rev-vdW-DF2 gives an ordered monolayer of the phosphonic acid C6H7O3P (R-PO(OH)2 → RPO3* + H2, R = phenyl) on unmodified nickel (111) (molecular coverage 3.21 nm⁻², 1 per periodic cell) (remark: this kind of calculation missed its lab check; such changes were mostly too negative) a work function shift ΔΦ on coating of -1.28 eV. r²SCAN+rVV10//rev-vdW-DF2 gives SiH3CH3* → SiH2CH3* + H* on Co-precovered, Si-terminated CoSi2(111) (5.4 Co/nm²) (surface cell area 1.12 nm²) (remark: the same calculation in rev-vdW-DF2 missed its lab check on clean surfaces' barriers; the saddle has no imaginary mode on a rigid slab; may include the slab's own magnetism; the top lies below the separated reactants or products) an apparent activation barrier, referenced to the gas-phase reactant of -1.77 eV. binary-encounter-Bethe (BEB) theory on Hartree-Fock orbitals with an ωB97M-V threshold predicts that gaseous AsH(NEt2)2 (name: bis(diethylamino)arsine) (remark: this method missed its lab check) has a maximum total electron-impact ionization cross section of 29.7 Å². RPBE gives Sn substituting for Ti at the (131) twin boundary in C54 TiSi2 (one solute atom per 0.73 nm², with a the shortest axis and c the longest) (remark: not checked against measurements) a segregation energy at the most stable site, relative to a substitutional site in bulk TiSi2 (negative = favorable segregation) of -0.49 eV. HSE06 gives an interstitial N2 molecule in amorphous In-Ga-Zn oxide (In:Ga:Zn = 5:1:6) (at a site beside a void where it rests at charge 0 as an N2 molecule, with N bonded to no metal, and N bonded to no metal, Fermi level at the conduction band minimum, against N2 gas) (remark: a learned potential made the glass; not checked against measurements; without dispersion; one site in one model; includes a lasting rearrangement of the glass) a charged-state formation energy (q = 0) of 1.33 eV. TASK gives interstitial O near the interface of SiO2 on the polar faces of Al0.25Ga0.75N (2.4 Å into the Al0.25Ga0.75N from interface 2, the N face, (000-1), of Al0.25Ga0.75N against SiO2, bonded to 2 Al + 2 Ga at charge +2, bonded to 2 Al + 1 Ga at charge -2) (remark: one site in one model; includes a wider rearrangement of the stack; the defect moves or rebonds away from this site; the same calculation in HSE06 missed its lab check) a thermodynamic charge transition level ε(+2/0) referenced to the Al0.25Ga0.75N valence band maximum of 1.23 eV. rev-vdW-DF2//r²SCAN+rVV10 gives the reaction GaCl3(g) → GaCl2* + Cl* (dissociative adsorption; GaCl2 goes to the In atom and Cl to the N atom) at two top atoms that face each other across a trough (bare In and bare N) on clean InN(10-10) (1.61 nm² cell) (remark: not checked against measurements; a carrier lies partly on the slab's underside) an adsorption energy before reaction (negative if bound) of -3.12 eV and an E(product) − E(separated reactants) of -1.26 eV. PBEsol ΔSCF on HSE06 geometries gives a Si atom (bonded to 1 O at 1.63 Å, 1 S at 1.99 Å and 2 Ge at 2.45 to 2.46 Å; bonded to the added S; 0.1 Å into the Si0.75Ge0.25 from the Si0.75Ge0.25/SiO2 interface at the channel's lower face) at a Si dangling bond (backed by two Ge and one O) with added S (charge 0; spin moment 1 μB; 0.8 Å into the amorphous SiO2 from the Si0.75Ge0.25/SiO2 interface at the channel's lower face) in a stack of HfO2/SiO2 on strained Si0.75Ge0.25(001) with the in-plane lattice constant of Si (remark: atoms' shifts narrowly missed their lab check; one small model of the interface; the alloy is an ordered stand-in; the mean of any spin-split line; includes a move of the unpaired electrons, which photoemission may not show; the frozen core made Si's shifts 12% too large in test molecules) a Si 2p CLS vs. the same atom with the defect absent of -0.54 eV. r²SCAN predicts that antipolar o-HfO2 (Pbca) with 6.25% of cation sites occupied by Sc and 6.25% by V (unstressed, disorder represented by a single Hf28Sc2V2O64 quasirandom cell) (remark: not checked against measurements) has a min(a_pc, b_pc, c_pc) of 4.978 Å, a length of the middle pseudocubic axis of 5.045 Å and a max(a_pc, b_pc, c_pc) of 5.204 Å. DD-r²SCAN predicts that the Sr_Hf–Li_i center in monoclinic HfO2 in P21/c, no. 14 (total magnetization (μB): 0 for q = +1, 1 for q = 0) (remark: one charge is never the lowest (negative U); one vibration describes it poorly; such values missed their lab check) has an effective harmonic phonon energy of the q = +1 potential energy curve in the +1/0 configuration coordinate diagram of 62 meV, a Huang–Rhys S of the final charge state 0 after a vertical transition at the geometry of charge state +1 of 110 and an effective harmonic phonon energy of the q = 0 potential energy curve in the +1/0 configuration coordinate diagram of 41 meV. HSE06 on r²SCAN geometries gives an In atom (bonded to 6 O at 2.09 to 2.37 Å) in amorphous oxide of In and Ga in the atomic ratio 1:2 (pristine structure from quench run 4) (remark: such values missed their lab check, which had only other elements; a learned potential made the glass) a C_Q(¹¹⁵In) of -318 MHz. r²SCAN ΔSCF on r²SCAN+rVV10 geometries gives a Cl atom (bonded to Mo; one of 2 alike) of intact adsorbed MoO2Cl2 on AlN(0001) with OH (θ = 3/4) and H2O (θ = 1/4) coadsorbed on separate top-layer Al atoms (coverage = 1.00/nm2) (remark: its lab check passed, but had no case like this; the slab has an unscreened polarization field; the surface is metastable, as it has a lower form; the slab's own field lowers the top's lines by roughly 0.55 eV against the substrate's; less sure, as electrons probably drifted into a level that the hole pulls down) an E_B(Cl 2p3/2) (adsorbate-free surface E_vac = 0, calibrated to one experimental line) of 203.85 eV. r²SCAN predicts that Ir_Si at the 60° perfect dislocation in Si in Fd-3m, no. 227 (Burgers vector 1/2⟨110⟩, line along ⟨110⟩, glide plane (111), core structure: glide set, with a 5/7 ring and its core atoms paired along the line, one defect per 15.4 Å of line) (remark: not checked against measurements) has an ε(0/-1) − E_VBM,bulk at the core of 0.30 eV, a bulk defect level (+1/0) above E_v of 0.45 eV and a bulk defect level (0/-1) above E_v of 0.76 eV. r²SCAN+rVV10 on rescaled PBEsol geometries predicts that the aluminum impurity atom on the (111) facet of Co in Fm-3m, no. 225 (unreconstructed vicinal (332) surface, close-packed B-type steps (triangular microfacet), terrace width 11.3 Å, one Al per 7.3 Å of step length, relative to Al substituting for a surface Co atom at the terrace center) (remark: not checked against measurements) has a substitutional site energy at a step-edge Co position of -0.17 eV, an E_site (solute replacing top-layer Co at the step foot) of 0.49 eV, a site energy of the solute adsorbed at the step, with a bulk reservoir for the extra cobalt atom of 0.23 eV and a terrace adatom site energy E_site (bulk reference for the extra host Co atom) of 1.01 eV. r²SCAN+rVV10//rev-vdW-DF2 gives iodine transfer from adsorbed SiI2OH to the Si-terminated (10-11) surface of hexagonal MoSi2 to form adsorbed SiIOH (remark: not checked against measurements; the surface itself rearranges) a ΔE of reaction with adsorbates at infinite separation of -0.76 eV. r²SCAN on HSE06 geometries predicts that the Cu_Zn–Na_Zn center in wurtzite OZn in P63mc, no. 186 (charge -1, spin 1/2, about Cs symmetry, nucleus: Cu with 4 O at 1.86 to 2.00 Å, part of the defect and with the most spin) has a spin-up minus spin-down electron count in the atom's Voronoi cell of 0.678 electrons.